RuRh2Co [P4/mmm], (110) surface, 3.7 Å film / PBEsol+SOC / density of states within about 0.2 eV of the Fermi level 1.545 states/eV per atom / largest spin moment on one atom 1.845 μB / largest orbital moment on one atom, in size 0.129 μB
CaCuSn [P4/nmm], Co substituting for Cu, 1 in 8 / r2SCAN+rVV10 / substitution energy 0.37 eV
Fe3Al2B2 [Cmmm] / r²SCAN / longitudinal speed of sound in a polycrystal 7.102 km/s / transverse speed of sound in a polycrystal 4.020 km/s / elastic Debye temperature 623.9 K
Mg5S3TeSe [Imm2] / GGA-PBEsol / volume 19.6 Å³ per atom
CsAgO [I4/mmm], Ni substituting for Ag, 1 in 12 / DFT-LDA / net spin moment of the cell 1 μB / largest spin moment on one atom 0.743 μB
HgZn2Te3 [P3m1], (11-20)-oriented surface, 6.6 Å film / GGA-PBEsol / surface energy 0.27 J/m²
Ti2SnN [R3m] / MS-B86bl / density of states within about 0.2 eV of the Fermi level 0.577 states/eV per atom / mean Fermi velocity 3.882 10⁵ m/s
MoFe4 [I4/m], (101)-oriented surface, 7.9 Å film / r2SCAN+rVV10 (remark: doubtful) / magnetic moment 1.92 μB per atom